Simulation summary

According to rev-vdW-DF2//r2SCAN+rVV10, the reaction Al(CH3)2* → AlCH3* + CH3* (decomposition of an adsorbed fragment; the group's CH3 moves to a surface Ga atom that is bonded to its site, and its Al atom bonds to a surface P atom that is two bonds from its site) at two bonded surface atoms (Ga-CH3 and P-Al(CH3)2) on otherwise adsorbate-free GaP(110) (simulation box cross-sectional area: 1.25 nm2) (remark: not checked against measurements; the initial surface has a lower form; the surface rearranged as it relaxed) has a reaction energy of 0.06 eV.

According to HSE06, Sc_S defect in a free-standing 2H-MoS₂ monolayer has a most stable charge with Fermi level in mid gap of 0.00 e, a highest stable charge of 1 e and a lowest stable charge of -1 e.

According to HSE06 ΔSCF on r2SCAN+rVV10 geometries, a surface O atom (bonded to 3 Hf, and to O of the adsorbate; 3.1 Å below the adsorbate-free surface's top heavy atom) beside adsorbed atomic O on fluorinated (1̄11) facet of m-HfO₂ (θ_F = 18.3 nm⁻²) (0.76 nm⁻² coverage) (remark: its lab check passed, but had no case like this; the surface is metastable, as it has a lower form; a bond of the surface opens; less sure, as electrons probably drifted into a level that the hole pulls down) has a core-level O 1s binding energy (from the vacuum level of the adsorbate-free surface, calibrated to one measured line) of 540.97 eV and a core-level O 1s binding-energy shift (relative to the substrate's own line) of 3.03 eV.

According to ωB97M-V/SMD//B3LYP-D4, the first intermediate in the aqueous cleavage of the B-O bond of B(OH)2-OSi(OH)3 (a cluster model of borosilicate glass) by acid hydrolysis with H3O⁺ (6 further explicit waters, etchant at 1 mol/L, associative path; at this point: adduct) has a B-O Wiberg bond order (bond to the leaving group) of 0.82, an intrinsic atomic orbital charge on the central B of 0.88 e and an intrinsic atomic orbital charge on the leaving O of -0.89 e.

At the r2SCAN+rVV10 level, the band of the Si-O stretch of OH bonded to Si (mixed with the bend of OH bonded to Si; motion of the slab's own bonds; 5 modes per cell) at the reacting site before the step O-H* + HfCp(NMe2)3 → O-Hf(NMe2)3* + CpH on hydroxylated (101) face of α-cristobalite SiO₂ with 4.9 OH nm⁻² present as single silanols (computational cell 1.6 nm² in area) (remark: not checked against measurements) shows an infrared intensity (per cell, field normal to the surface) of 370 km/mol.

At the harmonic transition-state theory on r2SCAN+rVV10//rev-vdW-DF2 level, the reaction MoCp2Cl2* → MoCp2Cl* + Cl* on Mo(110) precovered with 11.4 Si per nm² (1.75 nm² cell) (remark: the same calculation in rev-vdW-DF2 missed its lab check on clean surfaces' barriers; the surface itself rearranges; may be too fast, as any rise to the separated fragments isn't counted) shows a log10 of the forward rate constant in s⁻¹ (200 °C) of 10.0, a log10 of the forward rate constant in s⁻¹ (300 °C) of 10.6 and a log10 of the forward rate constant in s⁻¹ (400 °C) of 10.9.

At the LAK on r2SCAN geometries level, a Ga atom (bonded to 4 O at 1.81 to 1.86 Å) in a-In–Ga–Zn–O with cation ratio In:Ga:Zn = 1:3:6 (sample 7, generated by quenching, no defect introduced) (remark: such values missed their lab check; a learned potential made the glass) shows a quadrupole coupling C_Q of ⁷¹Ga of -12.9 MHz.

According to PBEsol on HSE06 geometries, a N monovacancy paired with an Y-for-Al substitution in AlN (charge 0, spin 1/2, about Cs symmetry, nucleus: Al with 3 N at 1.87 to 1.92 Å, 2.93 Å from the atom with the most spin) (remark: the isotropic part lacks core polarization) has an isotropic ²⁷Al hyperfine coupling a of 240 MHz and an axial ²⁷Al hyperfine coupling b (A∥ = a + 2b) of 21.4 MHz.

According to r2SCAN+rVV10, GaEt3 adsorbed on bare hexagonal La2O3(0001) (undissociated, 0.83 molecules/nm²) has a deformation energy of the surface of 0.19 eV, a deformation energy of the adsorbate of 0.51 eV, an interaction energy of the deformed adsorbate and surface of -2.51 eV and a nonlocal dispersion term of the adsorption energy of -0.63 eV.

At the ωB97M-V/C-PCM//B3LYP-D4 level, the aqueous cleavage of the Si-Ge bond of SiH2(OH)-GeH3 (a cluster model of SiGe) by F⁻ with NH4⁺ (3 further explicit waters, etchant at 1 mol/L, its parts already together, associative path) (remark: this method missed its lab check) shows a Gibbs energy of the product complex relative to the separated reactants (25 °C) of -61.7 kJ/mol.

At the ωB97X-D3(BJ) level, the transition state of the gas-phase silylation Ni(Me-amd)2 + Si2H6 → Ni(Me-amd)(SiH3) + SiH3N(C(CH3)(NCH3))(CH3) (triplet path; Me-amd: N,N'-dimethylacetamidinate) shows a Ni-N distance (breaking bond) of 2.08 Å, a Ni-N Mayer bond order (breaking bond) of 0.44, a Si-Si distance (breaking bond) of 2.43 Å, a Si-Si Mayer bond order (breaking bond) of 0.74, a Ni-Si distance (forming bond) of 2.75 Å and a Ni-Si Mayer bond order (forming bond) of 0.25.

According to harmonic transition-state theory on r2SCAN+rVV10//rev-vdW-DF2, the dissociation Rh(CH₂CHCH₂)(CO)₂* → Rh(CO)₂* + CH₂CHCH₂* on the Si-terminated RhSi(011) surface (MnP structure, axis setting b < a < c) precovered with 12.6 Si atoms per nm² (slab area 1.58 × 10⁻¹⁴ cm² per cell) (remark: the same calculation in rev-vdW-DF2 missed its lab check on clean surfaces' barriers; an adsorbed state may be short-lived; the search may have missed a lower arrangement of the layer; may be too fast, as any rise to the separated fragments isn't counted) has a log10 of the forward rate constant in s⁻¹ (200 °C) of 10.5, a log10 of the forward rate constant in s⁻¹ (300 °C) of 11.1 and a log10 of the forward rate constant in s⁻¹ (400 °C) of 11.6.

According to r2SCAN, diffusion of the Mo vacancy along the coincidence interface of tetragonal MoSi2(110) with Ti-terminated TiN(111) (matched at 4:9 surface cells, rotated by 0.1°, TiN strained by 0.9% and 0.6%) (remark: this method missed its lab check; an idealized interface) has a segregation energy from the same defect in bulk MoSi2 (negative if bound) of -1.99 eV.

At the r2SCAN+rVV10 level, the reaction SiH2Cl2(g) + H* → SiH2Cl* + HCl(g) (exchange with a surface group; the two bonds swap partners) at a surface Si atom on H-covered 3C-SiC(001) 2×1 surface (slab model with a 1.52 nm² lateral cell) shows a length of the new Si-Si bond in the product of 2.37 Å.

According to r2SCAN on HSE06 geometries, an O monovacancy paired with a Si-for-Y substitution in cubic Y₂O₃ in Ia3̄ (charge +2, spin 1/2, on the Y site with 6 O at a mean 2.28 Å, about C1 symmetry, nucleus: O with 4 Y at 2.20 to 2.36 Å, 6.06 Å from the atom with the most spin) has a quadrupole coupling eQVzz/h of ¹⁷O of -0.81 MHz and a net spin on the atom (in its Voronoi cell) of 0.011 electrons.

At the r2SCAN+rVV10 level, a shorted capacitor of polar (Pca21) Hf0.5Zr0.5O2 (001) on Ti-ended TiN(111) and under Mo(110) (8 cation planes thick, ordered alloy, rock-salt TiN and bcc Mo strained to fit the film, abrupt single-domain model, polarization counted from cubic fluorite, polarized toward the top interface, planes counted from the interface that the polarization points away from) (remark: not checked against measurements) shows an out-of-plane polar cation-anion offset in cation plane 2 of 0.30 Å, an out-of-plane polar cation-anion offset in cation plane 3 of 0.31 Å, an out-of-plane polar cation-anion offset in cation plane 4 of 0.31 Å, an out-of-plane polar cation-anion offset in cation plane 5 of 0.32 Å, an out-of-plane polar cation-anion offset in cation plane 6 of 0.32 Å and an out-of-plane polar cation-anion offset in cation plane 7 of 0.32 Å.

According to RPBE on rescaled r2SCAN geometries, a freestanding 0.67 nm (100) film of NbP in I4₁md (4 layers of atoms, upper face decorated with ordered oxygen adatoms at an areal density of 2.6 nm⁻²) (remark: this method missed its lab check on elements' work functions) has a work function (mean of the top and bottom faces) of 4.62 eV.

According to r2SCAN, an O atom (bonded to 3 In and 1 Ga; 3.34 Å from the defect) at interstitial H (charge -1; as a hydroxyl; nearest metals In at 2.6 Å, In at 2.7 Å, In at 2.7 Å, In at 3.0 Å and In at 3.1 Å) in a-In–Ga–Zn–O with cation ratio In:Ga:Zn = 4:1:1 (remark: not checked against measurements; a learned potential made the glass; it may ionize in a larger cell; metals trap two of the electrons, and in HSE06 such forms are almost never as stable as charge +1; without the cell's charged background, about 0.2 eV higher per unit of positive charge; with the core hole its sign may differ) has an initial-state O 1s binding-energy shift (relative to its element's mean in the defect-free film) of -0.07 eV and an initial-state O 1s binding-energy shift (relative to the same atom without the defect) of 0.04 eV.

At the RPBE on rescaled r2SCAN geometries level, a He interstitial defect in WC in P6̄m2 (He dissolved from He gas into its most stable position, adjacent to 3 W and 6 C) (remark: not checked against measurements) shows a solution energy (without zero-point energy) of 5.66 eV and a solution energy (with zero-point energy from r2SCAN) of 5.80 eV.

At the r2SCAN level, a Zn atom (neighbours O at 1.88, 1.90 and 1.96 Å; nearest metal Zn at 2.58 Å; 2.14 Å from the defect) with the most spin in its sphere at an O vacancy holding one H (charge 0; as H on metal; the missing O was bonded to 1 In and 3 Zn; nearest metals Zn at 1.6 Å, In at 2.1 Å, Zn at 2.1 Å, Zn at 2.1 Å and Zn at 3.1 Å) in a-InZnO (In:Zn = 1:3) (remark: not checked against measurements; a learned potential made the glass; it may ionize in a larger cell; the isotropic part lacks core polarization; this form is never the stable one in HSE06) shows an isotropic ⁶⁷Zn hyperfine coupling of 140 MHz, a principal ⁶⁷Zn hyperfine value (smallest in size) of 129 MHz, a principal ⁶⁷Zn hyperfine value (middle in size) of 132 MHz and a principal ⁶⁷Zn hyperfine value (largest in size) of 159 MHz.

At the r2SCAN+rVV10 level, NH₂ adsorbed on fluorinated bixbyite In₂O₃(111) with 10.1 F per nm² (undissociated, 0.56 molecules/nm²) (remark: a self-trapped state could be lower; the gap nearly closes, so it's sensitive to the cell and method; one of several forms of this termination; a bond of the surface opens) shows a shortest bond from adsorbate N to surface In of 2.24 Å, a shortest bond from adsorbate N to surface O of 1.45 Å and a largest change in N-H bond length on adsorption of -0.006 Å.

According to optB88-vdW//rev-vdW-DF2, the reaction AlH2(dmap)* → AlH2* + dmap* on Al/Cu-terminated η2-CuAl(001) (axes b < c < a) (dmap: 1-dimethylamino-2-propoxide) (remark: this method puts whole depositions too far uphill) has a reaction energy (each species adsorbed separately) of 0.53 eV.

At the DD-r2SCAN level, W on Hf's site next to interstitial H in HfZrO4 in Pc (net spin 1 μB at charge -2 and 0 μB at charge -3, in a metastable form at charge -2) shows a transition level above valence band (-2/-3) of 5.27 eV and a transition level below conduction band (-2/-3) of 1.06 eV.

According to DD-PBE0 on HSE06 geometries, a Si-for-Ga substitution paired with a Li-for-Ga substitution in beta-Ga₂O₃ (charge +1, spin 1, on the Ga site with 4 O at a mean 1.84 Å and the Ga site with 4 O at a mean 1.84 Å, about C1 symmetry, nucleus: Ga with 6 O at 1.93 to 2.07 Å, 2.03 Å from the atom with the most spin) (remark: the isotropic part lacks core polarization) has an isotropic ⁶⁹Ga hyperfine coupling a of -31.1 MHz and an axial ⁶⁹Ga hyperfine coupling b (A∥ = a + 2b) of -0.41 MHz.